{"compound": "RhNiCu", "space_group": "P4mm", "method": "AM05", "magnetic moment per atom [Bohr magnetons per atom]": 0.37}
{"compound": "Cr3WSb8", "space_group": "P422", "system": "-2.4% biaxial strain in the (110) plane", "method": "LDA", "magnetic moment per atom [Bohr magnetons per atom]": 0.60}
{"compound": "CoPdNi4", "space_group": "Cmmm", "system": "+1.5% biaxial strain in the (001) plane", "method": "HSE06", "remark": "doubtful: it relaxed to a cell whose proportions differ from the given one's by over 8%", "magnetic moment per atom [Bohr magnetons per atom]": 0.98}
{"compound": "Cr2IrAu5", "space_group": "I4/mmm", "method": "HSE06", "magnetic moment per atom [Bohr magnetons per atom]": 1.04}
{"compound": "Co9Ni2Ir", "space_group": "P-62m", "method": "r2SCAN", "magnetic moment per atom [Bohr magnetons per atom]": 1.53}
{"compound": "Hf4VRu", "space_group": "P4/mmm", "method": "SCAN", "remark": "not the ground state", "magnetic moment per atom [Bohr magnetons per atom]": 0.60}
{"compound": "Re2MoS4Se2", "space_group": "P-6m2", "method": "optB86b-vdW", "magnetic moment per atom [Bohr magnetons per atom]": 0.00}
{"compound": "CrRh4", "space_group": "I4/m", "system": "+1% uniaxial strain along [100], other dimensions held", "method": "WC", "magnetic moment per atom [Bohr magnetons per atom]": 0.33}
{"compound": "Ta3Co2In3", "space_group": "P-62m", "method": "r2SCAN", "magnetic moment per atom [Bohr magnetons per atom]": 0.28}
{"compound": "La2Co3AgSi4", "space_group": "C222", "method": "PBEsol", "magnetic moment per atom [Bohr magnetons per atom]": 0.21}
{"compound": "Cu3AlNi2", "space_group": "P3m1", "system": "on the lattice of Ru3AlNi2", "method": "LDA", "magnetic moment per atom [Bohr magnetons per atom]": 0.07}
{"compound": "hcp Co", "space_group": "P63/mmc", "expt.": "saturation moment per atom = 1.716 μB (saturation value at 0 K)", "method": "LDA", "magnetic moment per atom [Bohr magnetons per atom]": 1.60}
{"compound": "LaCo3Pd2", "space_group": "Cmmm", "system": "-3% uniaxial strain along [010], other dimensions held", "method": "r2SCAN+rVV10", "magnetic moment per atom [Bohr magnetons per atom]": 0.84}
{"compound": "CuNiO2", "space_group": "C2/m", "system": "+0.5% biaxial strain in the (001) plane", "method": "r2SCAN+SOC", "remark": "doubtful", "magnetic moment per atom [Bohr magnetons per atom]": 0.25}
{"compound": "alpha-O", "space_group": "C2/m", "method": "rev-vdW-DF2", "magnetic moment per atom [Bohr magnetons per atom]": 1.00}
{"compound": "CoAu2In2", "space_group": "P3m1", "method": "r2SCAN+SOC", "magnetic moment per atom [Bohr magnetons per atom]": 0.30}